Calculated properties

[r²SCAN+U, by a search for non-collinear orders] MnPdF6 in R-3: net magnetic moment (non-collinear calculation) = 0.00 μB per formula unit
[r2SCAN] monoclinic Fe₂W₂O₉ in P2₁/m: magnetization M = 0.0 μB per atom
[HSE06+D3] ScSn2SbS6 in P-1: computed lowest direct bandgap = 0.45 eV, computed band gap with SOC = 0.28 eV, density = 4.42 g cm⁻³, energy above the convex hull of competing phases = 92 meV per atom
[r2SCAN] tetragonal Ti₃RuGa₂Ge₃ in I4mm: magnetization M = 0.0 μB per atom
[r2SCAN] orthorhombic Co₃ZnGa₃ in Pmma: largest site-resolved magnetic moment = 1.01 μB, net magnetization = 0.00 T, unsigned degree of spin polarisation at EF = 0.00 %
[r2SCAN] orthorhombic Mn₂FeAl₈ in Cmcm: K0 = 103 GPa
[r²SCAN+rVV10] triclinic PdZrF₈ in P1̄: ΔHf = -2.7 eV/atom
[PBEsol] FeNbTe2 in Pmna (remark: the magnetic order is undecided): magnetization M = 0.4 μB per atom
[r2SCAN] monoclinic ZrMoO₄ in P2₁/c: computed energy band gap = 0.0 eV
[HSE06] rhombohedral Mn₃PdF₈ in R3̄: largest site-resolved magnetic moment = 4.30 μB, net magnetization = 1.03 T, lowest energy among non-FM spin configurations, referenced to FM = -30 meV per magnetic atom
[r2SCAN] tetragonal Mn₄CuAl₄Ge in P4/m: density = 5.63 g cm⁻³, energy above the convex hull of competing phases = 39 meV per atom, cohesive energy = 3.74 eV/atom, density of states at the Fermi energy = 0.28 per eV per atom
[a test of r²SCAN's magnetic order (no splitting calculated)] CuSiO3 in Pmma: average altermagnetic spin splitting (HSE06) = 0.000 eV
[r2SCAN] monoclinic BaY₃InSi₂ in Pm (remark: the magnetic order is undecided): largest site-resolved magnetic moment = 0.14 μB, net magnetization = 0.03 T, unsigned degree of spin polarisation at EF = 32 %
[HSE06] tetragonal Cu₃BeO₄ in P4₂/mmc: average volume per atom = 10 Å³ per atom
[PBEsol] tetragonal Ba₂V₅As₅ in I4/m: K0 = 69 GPa
[r²SCAN+rVV10] trigonal NbCoP₂ in P3̄m1: average volume per atom = 14 Å³ per atom
[r²SCAN+rVV10] tetragonal MgGe₂Se₅ in I4̄2d: average volume per atom = 27 Å³ per atom
[r2SCAN] cuspidine-type Nd₄Al₂O₉ (remark: 4f moments left out): magnetization M = 0.0 μB per atom
[an optimally tuned hybrid (PBE-based)] dolomite-type MgSn(BO₃)₂: tuned fraction of short-range exact exchange = 31.5 %, spread Ω of the Wannier function used in the optimal tuning = 0.89 Å²
[r2SCAN] rhombohedral CeThO₄ in R3̄m: ΔHf = -3.9 eV/atom
[r²SCAN+U] cubic Mn₃O₂(OH)₂ in I2₁3: average volume per atom = 12 Å³ per atom
[r²SCAN+rVV10] monoclinic YSnVS₅ in Pm: average volume per atom = 21 Å³ per atom
[r2SCAN] orthorhombic Na₂NiCoO₄ in Imma, (110) slab: work function Φ = 4.0 eV
[diffusion Monte Carlo on cohesion (with LDA's fixed nodes)] SiB2CS2 in R-3m: DMC cohesive energy = 5.46 eV/atom